Formula  Symmetry  System  Functional  Density of states within about 0.4 eV of the Fermi level [states/eV per atom]  Net spin moment of the cell [μB]  Largest spin moment on one atom [μB]
Al1 Mg2 S8 Ti3  R-3m  neutral Ti vacancy (V_Ti), 28 atoms per supercell  LDA  0.463  0.000  0.000